Simulation summary

Compound  System  Theory  Remark  Computed zone-center band gap of the transition-state supercell [eV]
amorphous InGaZnO4  reaction Zn-O + NH3 → Zn-NH2 + H-O of one molecule with one Zn-O bond, at one 1.95 Å bond picked for a low transition state and for a low product, with the attacked Zn bonded to 4 O, and the leaving O to 2 Zn, 1 Ga and 1 In at angles of 90°, 104° and 157° to the bond  PBE0-D3(BJ) on r2SCAN+rVV10 geometries  a learned potential made the glass; the attacked bond doesn't fully break; a higher saddle may lie on the way  2.96